Y2GaTe(10-11) surface (R-3m, no. 166) by r2SCAN => surface energy γ 0.62 J/m2